Simulation summary

When Be2SnGeAs4 in I-4 is calculated with perturbation theory (r2SCAN), the ε∞ (AMSET input) is 11.4.